Computed values

compound	symmetry	case	theory	remark	result
C15 Nb13 Sc2 Ta15	Cm, no. 8	large pair separation	DFT (PBEsol)	-	density of states within about 0.4 eV of the Fermi level 0.492 states/eV per atom
cubic ZnO2	-	-	HSE06 hybrid DFT	-	volume 10 Å³/atom
Al2 La1 Ni1 Rh1	P4/nmm, no. 129	-	HSEsol	-	computed band gap 0.0 eV
BaMgO2	P3121	-	HSEsol	-	bulk modulus 92 GPa
Ca1 N6 Zr5	-	(010) thin film, thickness ≈ 15 Å, indexed as {110} in the underlying cubic cell, As substituted for the outermost N	HSE06 hybrid DFT	-	computed band gap 0.0 eV
Au1 Sn1	-	(110) thin film, approximately 15 Å thick	DFT-LDA	-	density of states within about 0.2 eV of the Fermi level 0.434 states/eV per atom
Ta3Sn	Pm-3n	-	v2-sregTM	-	density of states within about 0.4 eV of the Fermi level 0.979 states/eV per atom
Al1 As1 O4 (100) surface	P21, no. 4	t_film = 8.9 Å	r2SCAN meta-GGA	-	mean distance to the nearest neighbour 1.690 Å; distance between the film's outermost nuclei 7.968 Å; shortest distance between two atoms 1.661 Å
Al3 Ni1 Ti2	P63/mmc, no. 194	-	DFT (PBEsol)	-	density of states within about 0.4 eV of the Fermi level 0.926 states/eV per atom; spin polarisation near the Fermi level -7.08 %; largest spin moment on one atom 0.496 μB
Co1 Mn1 S3	P21/m, no. 11	-	DFT-LDA	-	density of states within about 0.2 eV of the Fermi level 0.461 states/eV per atom; spin polarisation near the Fermi level -22.32 %; largest spin moment on one atom 2.520 μB
Fe1 Ga1 Ge1 Mn5	Amm2, no. 38	-	DFT (PBEsol)	-	density 8.577 g/cm³; mean distance to the nearest neighbour 2.461 Å; lattice constant a 4.095 Å; lattice constant b 5.099 Å; lattice constant c 8.769 Å; mean distance from Mn to its 12 nearest neighbours 2.525 Å
Au2 Bi2 Sn1	P-1, no. 2	substitutional Cd on the Au site (Cd(Au)) (7-fold site), substitution level 1/12	DFT-LDA	doubtful: it includes the strain energy of another functional's geometry	substitution energy 0.2 eV
C1 Nb2	P-3m1, no. 164	substitutional Pb on the Nb site (Pb(Nb)), substitution level 1/18	r2SCAN meta-GGA	-	density of states within about 0.4 eV of the Fermi level 0.384 states/eV per atom
Co3 Cs1 O6	C2/m, no. 12	-	DFT (PBEsol)	without LO-TO splitting	highest zone-center phonon 584 cm-1
Ti3Pd4In2	P-3m1	(10-10) surface, 7.7 Å film	MS-B86bl	-	work function 4.1 eV
Ni1 P1 Rh1 (100) surface	P4/nmm, no. 129	t_film = 3.5 Å	DFT (PBEsol)	-	work function 4.8 eV
BaCuCrTe3	P21/m	(010) surface, 10.5 Å film	r2SCAN meta-GGA	-	surface energy 0.5 J/m2
Bi1 Na2 Te4 Y1	P2/m, no. 10	substitutional Mg on the Bi site (Mg(Bi)), substitution level 1/4	HSE06 hybrid DFT	doubtful: it includes the strain energy of another functional's geometry	substitution energy -0.3 eV
Ag1 As1 Ga2 Se2	I-4m2, no. 119	-	r2SCAN meta-GGA	-	formation energy -0.5 eV/atom
Cd1 Pb3 S4	Pm-3m, no. 221	-	rev-vdW-DF2	-	volume 25 Å³/atom
Fe6 Ni4 Pd1 Pt1	P4mm, no. 99	-	HSEsol	-	density of states within about 0.4 eV of the Fermi level 0.427 states/eV per atom; spin polarisation near the Fermi level -49.29 %; largest spin moment on one atom 3.338 μB
β-Li3TaO4	-	substitutional Ge on the Ta site (Ge(Ta)), substitution level 1/4	HSE06 hybrid DFT	-	lattice constant a 8.468 Å; lattice constant b 8.413 Å; lattice constant c 9.277 Å; mean distance from the doped site to its 6 nearest neighbours 1.894 Å; change in volume per atom -1.180 %
Ir2 La3 Pt1 Sn3 (10-10) surface	P-62m, no. 189	t_film = 13.0 Å	HSE06 hybrid DFT	-	work function 2.7 eV
Au4 In2 Sb1 (11-20) surface	R-3m, no. 166	t_film = 7.2 Å	HSE06 hybrid DFT	-	density of states within about 0.2 eV of the Fermi level 0.320 states/eV per atom